DFT (PBEsol) predicts that BaRaPdO₃ (space group #15) has a calculated E_g of 0.00 eV.
PET-MAD-S 1.6+D3(BJ) (machine-learned potential) predicts that Cd₅MgSe₃Te₃ (space group #156) has an elastic stiffness c44 of 5.60 GPa, a polycrystalline Poisson's ratio ν (Hill average) of 0.400, a longitudinal wave speed c_L in a polycrystal of 3.205 km s⁻¹, a transverse wave speed c_T in a polycrystalline solid of 1.309 km s⁻¹ and a Debye temperature from elastic constants of 140.3 K.
DFT (r2SCAN) predicts that V5Ni (space group P2/m) (+1.5% biaxial strain in the (001) plane) has a density of electronic states g(E) within roughly 0.2 eV on either side of the Fermi level of 1.203 states/eV per atom.
DFT (PBEsol) gives Sc₈Zr₂MgZn (space group #139) a lowest optical phonon frequency at Γ (imaginary shown as negative) of 75.23 cm⁻¹.
AM05 gives PdAl₂Se₄ (space group #121) a density of electronic states g(E) within roughly 0.2 eV on either side of the Fermi level of 0.602 states/eV per atom.
r²SCAN+rVV10 predicts that SnGe2Sb2Te6 (space group R3m) (at 4 GPa) has a volume of 27.9 Å3/atom.
MS2 predicts that KSrAs (space group F-43m) has a calculated minimum direct band gap of 1.729 eV.
SCAN gives dimagnesium titanate (space group #12) a calculated E_g of 3.12 eV.
DFT (PBEsol) gives LaAuSe2 (space group Pnnm) (-4.5% biaxial strain in the (010) plane) a total energy per atom referenced to zero strain of 11.90 meV atom⁻¹ and a mean biaxial stress (tension positive) of -1.598 GPa.
hybrid DFT (HSE06) predicts that TaSiGe (space group #153) (remark: without LO-TO splitting) has a maximum zone-center phonon frequency (no LO-TO splitting) of 369 cm⁻¹.
LC-ωPBE gives cubic double perovskite strontium aluminum niobate (+1% biaxial strain in the (111) plane) a calculated E_g of 10.01 eV.
DFT (PBEsol) predicts that Li₂AcBSe₄ (space group #121) has a directional harmonic mean hole mass ⟨1/m_h*⟩⁻¹ of 0.574 m_e, a Voigt–Reuss–Hill shear modulus of 29.11 GPa, a Young's modulus E in the Hill approximation of 74.37 GPa, an elastic stiffness c11 of 100.0 GPa, an elastic stiffness c12 of 36.41 GPa and an elastic stiffness c13 of 38.54 GPa.
HSE06+BSE predicts that SrBi2O6 (space group P-31m) has a binding energy E_b of the lowest-energy direct exciton of 0.616 eV and an E_opt (first bright exciton) of 2.505 eV.
DFT (PBEsol) predicts that AlIrZn₂ (space group #119) has a resistivity ρ at 300 K of 28.2 uOhm cm.
DFT (PBEsol) gives BaGe₂Te₃ (space group #164) a K_0 of 45 GPa.
hybrid DFT (HSE06) predicts that Li2AlIrO4 (space group P2/m) has a mean distance d_avg of the 6 nearest atoms from the Ir site of 2.060 Å.